Crystal, Symmetry, Case, Functional, Remark, Result
Tl₂Pu₂HfSe₆, "C2/m, no. 12", -, r²SCAN+rVV10 shifted to the HSE06 gap, -, direct-transition absorption onset at α = 10 × 10⁴ cm⁻¹ 2.93 eV
TiNb3O6, R-3, "F on O's site, site 18f at 0.08 0.24 0.17, in the growth that favours it most", r²SCAN with HSE06 band edges, further charges may be stable, "E_f(q = +1, EF = E_VBM) -0.37 eV; E_f(q = 0, EF = E_VBM) 0.94 eV"
NaMoSiO₅, "C2/c, no. 15", -, r²SCAN+U shifted to the HSE06 gap, -, direct absorption coefficient at 589 nm 6.0 per μm
RbHg₂UCl₆, "P-3m1, no. 164", -, r²SCAN+rVV10, -, Hg-site Vzz -2.17 ×10²¹ V/m²; electric field gradient asymmetry η at the mercury nucleus 0.00
Sr2CaTe3, P-3m1, -, HSE06 with spin–orbit coupling, -, undoped Seebeck coefficient at 900 K in the density-of-states scattering model -188 uV/K
Nb₄FeNi, "P4/mcc, no. 124", -, DFT-r2SCAN, -, magnetic Curie temperature 337 K; magnon energy bandwidth 438 meV; magnon stiffness 1040 meV Å²; A_exch 4.2 pJ/m
Ba₂IrGa₆, "P-3m1, no. 164", -, DFT-r2SCAN, -, Ir-site Vzz 3.07 ×10²¹ V/m²; electric field gradient asymmetry η at the iridium nucleus 0.00
RbEuTiO₄, "P4/nmm, no. 129", -, DFT-HSE06, -, computed Eg (direct) 2.83 eV
CaAl₂Te₄, "P4/nbm, no. 125", CB electrons, r²SCAN with spin–orbit coupling, -, Seebeck coefficient S at T = 900 K and doping concentration 1e+21 cm⁻³ -64 uV/K
Au₂GaBr₆, "C2/c, no. 15", Mössbauer hyperfine parameters of 197Au, r²SCAN+rVV10, -, ΔEQ(Au) -2.03 mm/s; Au-site Vzz -18.9 ×10²¹ V/m²; electric field gradient asymmetry η at the gold nucleus 0.25
Fe4Pt, I4/m, -, DFT-r2SCAN, -, CIELAB red-green coordinate a* 1; C* (CIELAB color) 7
Cu9SbAs2S12, I-42m, -, GW (G₀W₀@HSE06), -, computed bandgap energy 0.82 eV
Zr2NiIr, P21/m, -, DFT-r2SCAN, -, absolute value of eQV_zz/h at the iridium nucleus 485 MHz; max. NQR freq. (Ir) 245 MHz
CsCeCuS₃, "Cmcm, no. 63", -, GW (G₀W₀@r²SCAN), -, computed bandgap energy 1.77 eV
ZnV1.25Al0.75O4, I41/a, random alloy, r²SCAN+U, -, mixing enthalpy 13.6 meV per atom; regular solution parameter Ω 0.203 eV per shared site; spin magnetisation per atom 0.00 Bohr magnetons per atom
cubic PbS (100) on top of cubic NaI (100), -, -, r²SCAN+rVV10 with HSE06 band edges, this method missed its lab check, CBM of PbS relative to NaI -2.14 eV